DFT results

Within a photovoltaic cell's simulation (drift-diffusion, with HSE06's gap and AMSET on r2SCAN's bands), Mg2HgCdTe4 [I-4] (light: lamp, lifetime: 1, gap: HSE06, bands: semilocal) is found to have a cell efficiency under the lamp of 29.7 %, an open-circuit voltage under the lamp of 0.84 V, a short-circuit current per watt under the lamp of 460 mA/W and a fill factor under the lamp of 77 %.
Within a photovoltaic cell's simulation (drift-diffusion, with HSE06's gap and AMSET on r2SCAN's bands), Cd2BeO3 [Cmc21] is found to have a cell efficiency under the lamp of 5.4 %, a fill factor under the lamp of 80 %, a short-circuit current per watt under the lamp of 61 mA/W and an open-circuit voltage under the lamp of 1.12 V.
Mg2PbO4 [Pmma] (light: lamp, lifetime: 1, gap: G0W0, bands: semilocal) was studied in a photovoltaic cell's simulation (drift-diffusion, with G0W0's gap and AMSET on r2SCAN's bands), where its cell efficiency under the lamp equals 7.3 %, its open-circuit voltage under the lamp equals 1.14 V, its short-circuit current per watt under the lamp equals 85 mA/W and its fill factor under the lamp equals 76 %.
Within a photovoltaic cell's simulation (drift-diffusion from r2SCAN and HSE06, with an input set by hand), CdZnSe2 [P-4m2] (light: lamp, lifetime: 1, gap: HSE06, bands: semilocal, shift: 0.09) (remark: with an input set by hand) is found to have a cell efficiency under the lamp of 31.1 %, an open-circuit voltage under the lamp of 0.90 V, a short-circuit current per watt under the lamp of 439 mA/W and a fill factor under the lamp of 79 %.